Simulation summary

AcNpTiO6 (P312) by r2SCAN+U -> mean Bader charge on actinium atoms 2.41 e, mean Bader charge on neptunium atoms 2.67 e, mean Bader charge on titanium atoms 2.37 e, mean Bader charge on oxygen atoms -1.24 e
NbMoCr4 (F-43m) by r2SCAN -> niobium electric field gradient (V_zz) 0.00 ×10²¹ V/m², molybdenum electric field gradient (V_zz) 0.00 ×10²¹ V/m², chromium electric field gradient (V_zz) -2.10 ×10²¹ V/m², η of the EFG at Cr 0.00, modulus of the chromium nuclear quadrupole coupling e²Qq/h 7.60 MHz, highest-frequency Cr NQR line 3.80 MHz
CrP (P-6m2) by r2SCAN -> reflectance at 450 nm 48 %, reflectance at 550 nm 52 %, reflectance at 633 nm 48 %, reflectance at 650 nm 49 %
Ru2InSi (P4/mmm) by r2SCAN -> mean atoms-in-molecules (AIM) basin volume for Ru 16.4 Å3, mean atoms-in-molecules (AIM) basin volume for In 14.9 Å3, mean atoms-in-molecules (AIM) basin volume for Si 9.8 Å3
BaMg3(CO3)4 (R32) by r2SCAN -> energy offset between the first and second valence bands 0.44 eV
YCrTaO6 (P-31c) by r2SCAN+U -> basal-plane hole effective mass 9.3 m_0, m*_h,∥c 8.9 m_0
MgAu11 (Cmmm) by r2SCAN -> worst-axis resistivity scaling figure of merit ρ_0 × λ 11.5 ×10⁻¹⁶ Ω m²
Sc3CoIn3Sn2 (P-62m) by r2SCAN -> 5p orbital population per In atom (occupied states) 2.3, indium 5p band centre (filled states only, Fermi level at zero) -3.68 eV, 5s orbital population per Sn atom (occupied states) 1.3, tin 5s band centre (filled states only, Fermi level at zero) -8.18 eV, 5p orbital population per Sn atom (occupied states) 3.1, tin 5p band centre (filled states only, Fermi level at zero) -3.07 eV
Rb4PdP2Se8 (P-1) by r2SCAN with spin–orbit coupling -> energy separation of the spin-split valence bands 0.00 meV, valence-band spin-splitting strength α_v 0.00 eV Å, spin-orbit-induced spin splitting in the conduction band 0.00 meV, CB spin-splitting coefficient α 0.00 eV Å
PtAlO2 (R-3m) by r2SCAN -> aluminum electric field gradient (V_zz) 0.94 ×10²¹ V/m², η of the EFG at Al 0.00, modulus of the aluminum nuclear quadrupole coupling e²Qq/h 3.34 MHz, highest-frequency Al NQR line 1.00 MHz, oxygen electric field gradient (V_zz) 6.87 ×10²¹ V/m², η of the EFG at O 0.00
TiTa2NbB4 (Pmm2) by r2SCAN -> 3d orbital population per Ti atom (occupied states) 2.9, titanium 3d band centre (filled states only, Fermi level at zero) -2.00 eV, 5d orbital population per Ta atom (occupied states) 3.9, tantalum 5d band centre (filled states only, Fermi level at zero) -2.86 eV, 4d orbital population per Nb atom (occupied states) 4.1, niobium 4d band centre (filled states only, Fermi level at zero) -2.94 eV
Rb4KF5 (I4/m) by r2SCAN -> density of states effective mass for electrons 0.49 m_0, effective density of states for electrons at T = 300 K 8.7e+18 cm^-3, ΔE to next CB 2.27 eV, hole effective mass 5.9 m_0, density of states effective mass of holes 17 m_0, VB effective density of states at 300 K 1.8e+21 cm^-3
(NH3OH)2TiF6·2H2O (P2_1/c) by r2SCAN+U+rVV10 shifted to the HSE06 gap -> refractive index n (λ → ∞) 1.51, ion-clamped dielectric constant 2.29, refractive index at 589 nm 1.52, zero-frequency electronic birefringence Δn(0) 0.042, 589 nm birefringence 0.042, V_d 63
SrY6OsBr12 (R-3), 189Os Mössbauer parameters by r2SCAN+rVV10 -> isomer shift δ at the Os site referred to the iridium-189 source -3.03 mm/s
monoclinic barium iridate (C2/m) by r2SCAN -> ħω_p (intraband, unscreened) 0.47 eV, lowest principal unscreened plasma frequency 0.33 eV, solar absorptance at zero transmittance 74 %, light transmittance τ_v of a 10 nm layer 86 %, width of the hyperbolic frequency range 0.39 eV, average interband contribution to Im(ε) in the 800–2500 nm range 11
LiRhP (P4/nmm) by r2SCAN -> phosphorus electric field gradient (V_zz) -4.20 ×10²¹ V/m², η of the EFG at P 0.00